Computed values

At the rev-vdW-DF2 level, CH3NH* → CH3* + NH* on N/Ti-terminated TiN(100) (remark: not checked against measurements) shows a surface reaction energy ΔE, each adsorbate in its own cell of 0.72 eV. At the RPBE//rev-vdW-DF2 level, the Langmuir–Hinshelwood step cyclo[CH(O)CHCHCHCHCH](a) + O(a) → cyclo[CCH(O)CHCHCHCH](a) + OH(a) over Ru(10-11) (remark: not checked against measurements) shows a surface reaction energy ΔE, each adsorbate in its own cell of 0.69 eV. According to r2SCAN+rVV10, the reaction O-H* + TiCl4 → O-TiCl3* + HCl on methylated amorphous SiO2 (a model of SiOCH), with 2.8 Si-CH3 and 1.4 OH per nm² (1.45 nm² cell) (remark: not checked against measurements; one patch of a glass that a learned potential made; the slab may have a lower form) has a ΔE_rxn (separated reactants → adsorbed products) of -0.50 eV, a net reaction energy with reactants and products at infinite separation of -0.19 eV and a ΔE_des (gaseous product) of 0.31 eV. At the optB88-vdW//r2SCAN+rVV10 level, the reaction Ru(EtCp)(NC4H4) → Ru(EtCp)* + NC4H4* (Ru(EtCp)(NC4H4) = (ethylcyclopentadienyl)(pyrrolyl)ruthenium) on Mo(110) (clean surface) (cell footprint 1.12 nm²) (remark: not checked against measurements) shows a ΔE_rxn (separated reactants → adsorbed products, surface annealed) of -4.29 eV. At the HSE06-D3(BJ)//r2SCAN+rVV10 level, the reaction SnH3* + H* → SnH2* + H2(g) (elimination from an adsorbed fragment; the group's H leaves with the other site's H) at neighbouring atoms of two dimers in one row (Ge-SnH3 and Ge-H) on otherwise H-covered Si(001)-2×1 (2.36 nm² cell) (remark: not checked against measurements) shows a reaction energy to infinitely separated products (best site among those sampled) of 0.51 eV. At the r2SCAN+rVV10 level, the reaction Hacac → C5H7O2* + H* (by C-H scission, with further changes of bonds; Hacac = acetylacetone (enol)) on clean (001) surface of C54-TiSi2 (cell footprint 1.57 nm²) (remark: not checked against measurements; other bonds change too; the slab has a lower form) shows a ΔE_rxn (separated reactants → adsorbed products) of -1.16 eV. According to rev-vdW-DF2, CH3OH(ads) → CH2OH(ads) + H(ads) on Ir(111) at a F precoverage of 13.6 nm⁻² (1.03 nm² of surface per periodic cell) (remark: not checked against measurements) has a surface reaction energy ΔE, each adsorbate in its own cell of 0.00 eV. At the RPBE//rev-vdW-DF2 level, the reaction AlH2(dmap)* → AlH(dmap)* + H* on Cu(111) (dmap: 1-dimethylamino-2-propoxide) (remark: this method puts whole depositions too far uphill) shows a surface reaction energy ΔE, each adsorbate in its own cell of -0.23 eV. According to RPBE//rev-vdW-DF2, cleavage of fluorine from surface-bound Al(C2H5)2F, with Al(C2H5)2 and F both staying adsorbed, on Al3Ta(110) terminated by aluminum (remark: this method puts whole depositions too far uphill) has a surface reaction energy ΔE, each adsorbate in its own cell of 0.49 eV. According to RPBE//rev-vdW-DF2, the reaction Rh(CH2CHCH2)2* → Rh(CH2CHCH2)* + CH2CHCH2* on Rh(111) (remark: this method puts whole depositions too far uphill) has a surface reaction energy ΔE, each adsorbate in its own cell of -0.44 eV. At the rev-vdW-DF2 level, SiHOC(CH3)(CHC(CH3)(O))(a) fragmentation to acac(a) + SiH(a) on (111)-oriented NiSi2 with a terminating layer of Si (acac: acetylacetonate) (remark: not checked against measurements) shows a surface reaction energy ΔE, each adsorbate in its own cell of 0.69 eV. According to rev-vdW-DF2//r2SCAN+rVV10, the reaction O-H* + Hf(MeCp)2Me(OMe) → O-Hf(MeCp)2(OMe)* + CH4 (Hf(MeCp)2Me(OMe) = methoxo(methyl)bis(methylcyclopentadienyl)hafnium) at a full inhibitor layer of trimethoxy(propyl)silane (bound by Si(nPr)(OMe)3 + H* → SiC5H13O2* + CH4O; 2.5 per nm²), less one molecule per cell, on amorphous HfO2 with 6.7 OH per nm² (1.19 nm² cell) (remark: not checked against measurements; one patch of a glass that a learned potential made) has a ΔE_rxn (separated reactants → adsorbed products) of -1.07 eV and a net reaction energy with reactants and products at infinite separation of -1.22 eV. According to RPBE//rev-vdW-DF2, the reaction CH2C(CH2)NH* → CH2C(CH2)N* + H* on Si-terminated CoSi2(111) (remark: not checked against measurements) has a surface reaction energy ΔE, each adsorbate in its own cell of 0.14 eV. According to r2SCAN+rVV10, the reaction Cl* + H* → HCl(g) (recombinative desorption) at the two atoms of one dimer (Si-Cl and Si-H) on otherwise Cl-covered Si(001)-2×1 (2.36 nm² cell) (remark: not checked against measurements) has an energy of reaction to the separated products of 3.04 eV, a ΔE_rxn (adsorbed products, before desorption) of 2.48 eV and a desorption energy of the volatile product of 0.56 eV. At the r2SCAN+rVV10 level, the reaction Si-CH3 + HBr → Si-Br + CH4 of one molecule with one Si-CH3 bond in amorphous carbon-doped silicon oxide (SiCOH) with a methyl/Si molar ratio of two thirds (represented by Si27C18O45H54) (scission of a representative 1.83 Å bond, with 3 O and 1 C around the attacked silicon and 3 H and 1 Si around the leaving carbon, whose other bonds lie 109°, 110° and 113° from it) (remark: this method missed its lab check on reaction energies; the glass is a bond-switching model) shows an E(reacted glass) + E(gas-phase by-product) − E(pristine glass) − E(gas-phase reactant) of -0.93 eV. At the r2SCAN+rVV10//rev-vdW-DF2 level, the elementary step CH3C(CH)NCHCHNC(CH2)CH3* → CH3C(CH)NCHCHNC(CH)CH3* + H* at the Al/Ni-terminated (110) surface of NiAl (remark: not checked against measurements) shows a surface reaction energy ΔE, each adsorbate in its own cell of -0.20 eV. According to r2SCAN+rVV10, the reaction RuCpEt(CO)2 → RuC9H10O2* (in which the surface's Si-N bond parts; RuCpEt(CO)2 = dicarbonyl(cyclopentadienyl)(ethyl)ruthenium) on amorphous Si3N4 surface with 4.3 NH2 nm⁻² and 4.3 NH nm⁻² (cell footprint 1.16 nm²) (remark: not checked against measurements; its edge-sharing tetrahedra may be unusually reactive; one patch of a glass that a learned potential made; the slab has a lower form) has a ΔE_rxn (separated reactants → adsorbed products) of -0.90 eV. According to r2SCAN+rVV10//rev-vdW-DF2, the splitting of CH2CCHCCH* into CH2CCHC* and CH* on the (010) face of NiSi terminated by nickel and silicon (b the shortest axis, c the longest) (remark: not checked against measurements) has a surface reaction energy ΔE, each adsorbate in its own cell of 0.12 eV. According to r2SCAN+rVV10//rev-vdW-DF2, the reaction CH2N* → HCN* + H* on Al/Co-terminated CoAl(110) (remark: not checked against measurements; the slab's lower magnetic state isn't used) has a surface reaction energy ΔE, each adsorbate in its own cell of -0.55 eV. At the r2SCAN+rVV10 level, the reaction O-Ti(OiPr)3* + H2O → O-Ti(OH)(OiPr)2* + iPrOH (co-reactant's ligand exchange; following O-H* + Ti(OiPr)4 → O-Ti(OiPr)3* + iPrOH; the grafted Ti is bonded to one O and one OH of the surface) on anatase TiO2(001) ALD starting surface with 4.7 terminal hydroxyls (OH) per nm² (cell cross-section 1.28 nm² parallel to the surface) (remark: not checked against measurements; other bonds change too) shows a net reaction energy including product desorption, from separated reactants to separated products of 0.43 eV, a reaction energy ΔE, separated reactants → adsorbed products (before desorption) of -0.16 eV and a desorption energy of the volatile product of 0.60 eV. According to optB88-vdW//rev-vdW-DF2, dissociation of adsorbed SiHF2 into adsorbed SiF2 and an adsorbed H atom on Ni-terminated δ-Ni2Si(100) (axes b < a < c) (remark: not checked against measurements) has a surface reaction energy ΔE, each adsorbate in its own cell of 0.34 eV. At the rev-vdW-DF2 level, CHNH* → CH* + NH* on hex. MoSi2(10-11) (Si-term.) (remark: not checked against measurements) shows a surface reaction energy ΔE, each adsorbate in its own cell of -0.34 eV. According to optB88-vdW//rev-vdW-DF2, the elementary step TiF4* + AlH2* → AlH2F* + TiF3* on Al-terminated Al3Ti(110) (remark: this method puts whole depositions too far uphill) has a surface reaction energy ΔE, each adsorbate in its own cell of 0.41 eV.